First-principles data

Q: What does r²SCAN give for Ba2AuSe (space group Pmmn)?
A: The DOS within ~0.2 eV of E$_F$ is 0.525 states/eV per atom, the arithmetic mean of the Voigt and Reuss shear moduli is 15.25 GPa, the Young's modulus (Voigt–Reuss–Hill average) is 39.53 GPa, the ν (Hill average) is 0.296, the longitudinal sound velocity v$_l$ (polycrystalline) is 2.919 km s⁻¹ and the transverse wave speed c$_T$ in a polycrystalline solid is 1.571 km s⁻¹.

Q: What does TM give for the (001) surface of YZr2N3 (space group I4/mmm) (13.9 Å film)?
A: The DOS within ~0.2 eV of E$_F$ is 0.268 states/eV per atom.

Task: estimate the r²SCAN+SOC result for the (10-10) surface of Hf3PtCu2Zn3 (space group P-62m) (17.7 Å film).
Answer: DOS within ~0.2 eV of E$_F$ 0.748 states/eV per atom

Q: What does r²SCAN give for GaPdSc (space group P$\bar{6}$m2, No. 187)?
A: The DOS within ~0.2 eV of E$_F$ is 0.544 states/eV per atom and the mean Fermi speed is 4.690 10⁵ m/s.

Task: estimate the rVV10 result for a two-dimensional crystal of S$_4$SnW (space group Cm, No. 8) (1-layer-thick film).
Answer: DOS within ~0.2 eV of E$_F$ 0.367 states/eV per atom

Task: estimate the r²SCAN result for a (010)-oriented surface of Al$_3$Ni$_7$ (space group C2/m, No. 12) (3.6 Å thick).
Answer: DOS within ~0.2 eV of E$_F$ 1.017 states/eV per atom

Q: What does AM05 give for the (101) surface of V4MoPt5 (space group P4/mmm) (10.6 Å film)?
A: The DOS within ~0.2 eV of E$_F$ is 1.150 states/eV per atom, the spin polarization around the Fermi energy is 3.55 % and the largest atomic spin magnetic moment is 1.113 Bohr magnetons.

Q: What does PBEsol give for a (10$\bar{1}$1)-oriented surface of Rh$_3$W (space group P6$_3$/mmc, No. 194) (6.4 Å thick)?
A: The DOS within ~0.2 eV of E$_F$ is 1.158 states/eV per atom.

Q: What does r²SCAN give for a (11$\bar{2}$0)-oriented surface of hcp gold (5.7 Å thick) (remark: doubtful)?
A: The DOS within ~0.2 eV of E$_F$ is 0.462 states/eV per atom.

Q: What does mBEEF give for a (101)-oriented surface of AlPd$_2$Pt (space group I4/mcm, No. 140) (6.7 Å thick)?
A: The DOS within ~0.2 eV of E$_F$ is 0.621 states/eV per atom.

Task: estimate the PBEsol result for the (10-10) surface of C14 HfFe2 (space group P63/mmc) (4.2 Å film).
Answer: DOS within ~0.2 eV of E$_F$ 1.419 states/eV per atom, spin polarization around the Fermi energy -37.21 % and largest atomic spin magnetic moment 2.230 Bohr magnetons

Q: What does PBEsol give for a (001)-oriented surface of Nb$_2$Si$_6$Ta (space group C222, No. 21) (13.1 Å thick)?
A: The DOS within ~0.2 eV of E$_F$ is 0.614 states/eV per atom.

Q: What does r²SCAN give for a (11$\bar{2}$0)-oriented surface of Al$_3$HfPd$_4$ (space group R$\bar{3}$m, No. 166) (6.6 Å thick)?
A: The DOS within ~0.2 eV of E$_F$ is 0.401 states/eV per atom.

Q: What does HSEsol give for Ru2CoNi2Al5 (space group P4mm)?
A: The DOS within ~0.2 eV of E$_F$ is 0.233 states/eV per atom.

Q: What does MS1 give for the (110) surface of tetragonal CeC2 (space group I4/mmm) (10.5 Å film) (remark: doubtful: the average over energy may be far from the value at the Fermi level itself, and can even change the other way)?
A: The DOS within ~0.2 eV of E$_F$ is 1.605 states/eV per atom.

Q: What does r²SCAN give for a (11$\bar{2}$0)-oriented surface of Au$_5$CuSn$_6$ (space group P$\bar{3}$1m, No. 162) (7.4 Å thick) (remark: doubtful)?
A: The DOS within ~0.2 eV of E$_F$ is 0.552 states/eV per atom.